MgHf2O5 (C2/m, monoclinic) by hybrid DFT (HSE06) → calculated least direct gap 5.94 eV, density 7.75 g/cm³, energy above competing phases 137 meV/atom
Fr2HfCl6 (P-3m1, trigonal) by HSEsol → calculated least direct gap 5.57 eV, density 4.91 g/cm³, energy above competing phases 13 meV/atom
PtSiS (P213, cubic) by hybrid DFT (HSE06) → calculated least direct gap 2.21 eV
ordered Cs0.5K0.5ClO4 (Pm, monoclinic) by hybrid DFT (HSE06) → calculated least direct gap 7.61 eV, density 2.81 g/cm³, energy above competing phases 71 meV/atom